compound	symmetry	system	functional	result
TiTaPdAu	P4mm, No. 99	197Au Mössbauer resonance	DFT-r2SCAN	quadrupole splitting (Au) -2.16 mm/s; field gradient Vzz (Au) -20.3 ×10²¹ V/m²; field gradient's asymmetry (Au) 0.00
monoclinic BiIrMg4	C2/c	recoil-free γ-ray resonance absorption by iridium-193	DFT-r2SCAN	quadrupole splitting (Ir) -6.69 mm/s; field gradient Vzz (Ir) -43.4 ×10²¹ V/m²; field gradient's asymmetry (Ir) 0.08
Ba8IrPdPt2	Cmmm	193Ir Mössbauer spectrum	DFT-r2SCAN	quadrupole splitting (Ir) -0.70 mm/s; field gradient Vzz (Ir) -4.18 ×10²¹ V/m²; field gradient's asymmetry (Ir) 0.74
Ba$_{4}$AuSi$_{22}$	Ama2, No. 40	197Au Mössbauer resonance	DFT-r2SCAN	quadrupole splitting (Au) -0.29 mm/s; field gradient Vzz (Au) -2.73 ×10²¹ V/m²; field gradient's asymmetry (Au) 0.12
RbIrH$_{2}$Cl$_{8}$	P$\bar{1}$, No. 2	193Ir Mössbauer resonance	r²SCAN+rVV10	quadrupole splitting (Ir) 3.50 mm/s; field gradient Vzz (Ir) 22.5 ×10²¹ V/m²; field gradient's asymmetry (Ir) 0.25
Ca$_{2}$IrCdN	P4/mmm, No. 123	193Ir Mössbauer resonance	DFT-r2SCAN	quadrupole splitting (Ir) -6.30 mm/s; field gradient Vzz (Ir) -40.9 ×10²¹ V/m²; field gradient's asymmetry (Ir) 0.00
RuIr3	Pm-3m	193Ir Mössbauer spectrum	DFT-r2SCAN	quadrupole splitting (Ir) 0.06 mm/s; field gradient Vzz (Ir) 0.38 ×10²¹ V/m²; field gradient's asymmetry (Ir) 0.00
MgNi$_{2}$IrC	P4/mmm, No. 123	193Ir Mössbauer resonance	DFT-r2SCAN	quadrupole splitting (Ir) -3.54 mm/s; field gradient Vzz (Ir) -23.0 ×10²¹ V/m²; field gradient's asymmetry (Ir) 0.00
SrCa$_{8}$Ir$_{2}$	C2/m, No. 12	193Ir Mössbauer resonance	DFT-r2SCAN	quadrupole splitting (Ir) 0.75 mm/s; field gradient Vzz (Ir) 4.77 ×10²¹ V/m²; field gradient's asymmetry (Ir) 0.36
Sr$_{8}$PtAu$_{2}$	C2/m, No. 12	197Au Mössbauer resonance	DFT-r2SCAN	quadrupole splitting (Au) -1.25 mm/s; field gradient Vzz (Au) -11.6 ×10²¹ V/m²; field gradient's asymmetry (Au) 0.29
BaAuGe	P6$_{3}$/mmc, No. 194	197Au Mössbauer resonance	DFT-r2SCAN	quadrupole splitting (Au) 3.26 mm/s; field gradient Vzz (Au) 30.7 ×10²¹ V/m²; field gradient's asymmetry (Au) 0.00
Pr5Ir4Sn10	P4/mbm	193Ir Mössbauer spectrum	DFT-r2SCAN	quadrupole splitting (Ir) 1.41 mm/s; field gradient Vzz (Ir) 8.49 ×10²¹ V/m²; field gradient's asymmetry (Ir) 0.71
Mg$_{4}$Ag$_{3}$Au$_{2}$	C2/m, No. 12	197Au Mössbauer resonance	DFT-r2SCAN	quadrupole splitting (Au) -0.33 mm/s; field gradient Vzz (Au) -3.08 ×10²¹ V/m²; field gradient's asymmetry (Au) 0.32
Pd3AuSn6	R-3m	197Au Mössbauer spectrum	DFT-r2SCAN	quadrupole splitting (Au) -2.23 mm/s; field gradient Vzz (Au) -21.0 ×10²¹ V/m²; field gradient's asymmetry (Au) 0.00
Pd5AuAs	P4/mmm	197Au Mössbauer spectrum	DFT-r2SCAN	quadrupole splitting (Au) 0.58 mm/s; field gradient Vzz (Au) 5.50 ×10²¹ V/m²; field gradient's asymmetry (Au) 0.00
WNi$_{6}$Au	P4/mmm, No. 123	197Au Mössbauer resonance	DFT-r2SCAN	quadrupole splitting (Au) 0.20 mm/s; field gradient Vzz (Au) 1.90 ×10²¹ V/m²; field gradient's asymmetry (Au) 0.00
LaIr	P6$_{3}$/mmc, No. 194	193Ir Mössbauer resonance	DFT-r2SCAN	quadrupole splitting (Ir) -6.85 mm/s; field gradient Vzz (Ir) -44.4 ×10²¹ V/m²; field gradient's asymmetry (Ir) 0.00
Cu3Au-type PaIr$_{3}$	-	193Ir Mössbauer resonance	DFT-r2SCAN	quadrupole splitting (Ir) -1.35 mm/s; field gradient Vzz (Ir) -8.76 ×10²¹ V/m²; field gradient's asymmetry (Ir) 0.00
KAuSe	Cmcm, No. 63	197Au Mössbauer resonance	r²SCAN+rVV10	quadrupole splitting (Au) -5.05 mm/s; field gradient Vzz (Au) -47.6 ×10²¹ V/m²; field gradient's asymmetry (Au) 0.09
La$_{3}$Ir$_{2}$CuIn$_{3}$	P$\bar{6}$2m, No. 189	193Ir Mössbauer resonance	DFT-r2SCAN	quadrupole splitting (Ir) 4.72 mm/s; field gradient Vzz (Ir) 30.6 ×10²¹ V/m²; field gradient's asymmetry (Ir) 0.00
CsAuPSe$_{2}$S	C2/m, No. 12	197Au Mössbauer resonance	r²SCAN+rVV10	quadrupole splitting (Au) -5.21 mm/s; field gradient Vzz (Au) -49.1 ×10²¹ V/m²; field gradient's asymmetry (Au) 0.06
IrV$_{2}$Se$_{6}$	P$\bar{1}$, No. 2	193Ir Mössbauer resonance	r²SCAN+rVV10	quadrupole splitting (Ir) 1.31 mm/s; field gradient Vzz (Ir) 7.61 ×10²¹ V/m²; field gradient's asymmetry (Ir) 0.85
Sr2NiAuSn4	Amm2	197Au Mössbauer spectrum	DFT-r2SCAN	quadrupole splitting (Au) -0.70 mm/s; field gradient Vzz (Au) -6.40 ×10²¹ V/m²; field gradient's asymmetry (Au) 0.40
Ca2NpIr3	R-3m	193Ir Mössbauer spectrum	DFT-r2SCAN	quadrupole splitting (Ir) 8.05 mm/s; field gradient Vzz (Ir) 52.2 ×10²¹ V/m²; field gradient's asymmetry (Ir) 0.01